Simulation summary

Task: estimate the DFT-HSE06 result for gold in an interstitial position (Au(i)) in α-Si3N4.
Answer: shortest Au–N separation, defect charge +1 2.23 Å, shortest Au–N separation, defect charge 0 2.40 Å, shortest Au–N separation, defect charge -1 2.64 Å, shortest Au–Si separation, defect charge -3 2.48 Å and shortest Au–Si separation, defect charge -5 2.56 Å

Task: estimate the DD-RSH-CAM result for a substitutional gold impurity at the boron site (Au(B)) in h-BN.
Answer: shortest Au–N separation, defect charge +1 1.92 Å, displacement of Au from the lattice site in charge state +1 1.26 Å, shortest Au–N separation, defect charge 0 2.06 Å, displacement of Au from the lattice site in charge state 0 1.23 Å, shortest Au–N separation, defect charge -1 2.13 Å and displacement of Au from the lattice site in charge state -1 1.24 Å